Calculated properties

ordered InTe₀.₂₅Se₀.₂₅S₀.₅, isolated sheet, uniaxial strain of +2% in the sheet plane, transverse to the shortest primitive vector by optB86b-vdW (remark: doubtful) → ionization energy 5.97 eV
V$_6$SnSb in Pm$\bar{3}$, No. 200 by PBE (remark: without LO-TO splitting) → highest zone-center phonon 261 cm⁻¹